With r2SCAN+rVV10, we obtain for the Pb1 Sr1 Te2(110) surface in P4/mmm an E$_{surf}$ of 0.4 J m-2. With hybrid DFT (HSE06), we obtain for Ac2 S7 Si2 in P4$_1$2$_1$2 a total magnetic moment per atom of 0.0 μB/atom. Calculations on murdochite-type Ni$_6$MnO$_8$ with r2SCAN+U (remark: the magnetic order is undecided) yield a total magnetic moment per atom of 0.2 μB/atom. With DFT (r2SCAN), we obtain for CaRhO3 in C2/m a G-modulus of 44 GPa and a Young's modulus E of 113 GPa.